Simulation summary

tetragonal GaMg14NaS16 in #139
functional: DFT-HSE06
magnetic moment: 0.00 μB/atom

orthorhombic BaO4SiSr in #62
functional: r2SCAN+U ΔSCF, scaled to measurement
estimated energy of Ce³⁺'s lowest 4f-5d absorption: 3.53 eV

Er4WN4 in P4/nmm, (001) surface
functional: DFT-r2SCAN
surface energy: 1.23 J/m2

rhombohedral Cu2SbTe2 in #166
functional: DFT-r2SCAN
volume: 26.8 Å³/atom

IrBi2 in P21/c, (010) surface
functional: DFT-r2SCAN
surface energy: 0.85 J/m2

cubic AsNb3 in #223
functional: DFT-r2SCAN
calculated band gap: 0.00 eV
lab value: AsNb3 (Ti3P type, P42/n): band gap = 0 eV (a metal, no gap)

LiTb4Ni in Cmc21, (021) surface
functional: DFT-r2SCAN
surface energy: 0.93 J/m2

tetragonal BaCuGa in #109, (112) surface plane
functional: DFT-r2SCAN
surface energy: 0.56 J/m2